Calculated properties

Ag2MnCoO4 in P-3m1 (1 + 1 superlattice) was studied in PBEsol, where its formation energy equals -1.00 eV/atom. Within PBE, an ultrathin sheet of ordered InTe₀.₅Se₀.₅ (remark: doubtful: it includes the strain energy of another functional's geometry) is found to have a formation energy of -0.41 eV/atom.